Computed values

vapor-phase conversion of RhCl(PF3) into RhH(SiH3)Cl(PF3) via SiH4 oxidative addition / PBE0-D3(BJ) on a saddle from the learned potential OrbMol-v2 (remark: not checked against measurements; DFT didn't confirm this saddle) / transition-state electronic energy relative to the separated reactants (singlet path, step 2 of 2): -75.5 kJ/mol
gas-phase oxidative addition Ru(Me-amd)2(CO) + HCl → RuH(Me-amd)2Cl(CO), Me-amd: N,N'-dimethylacetamidinate / ωB97M-V on a saddle from the learned potential OrbMol-v2 (remark: not checked against measurements; DFT didn't confirm this saddle) / transition-state electronic energy relative to the separated reactants (singlet path, step 2 of 2): -33.7 kJ/mol
oxo-transfer reaction MoO2I2 + CO → MoOI2 + CO2 in the gas phase / ωB97M-V on a saddle from the learned potential OrbMol-v2 (remark: not checked against measurements; DFT didn't confirm this saddle) / transition-state electronic energy relative to the separated reactants (triplet path): 239.7 kJ/mol
protolytic elimination of HBr from TiBr4 + HCOOH to form Ti(HCOO)Br3 in the gas phase / PW6B95-D3(BJ) on a saddle from the learned potential OrbMol-v2 (remark: not checked against measurements; DFT didn't confirm this saddle) / transition-state electronic energy relative to the separated reactants (singlet path): 27.6 kJ/mol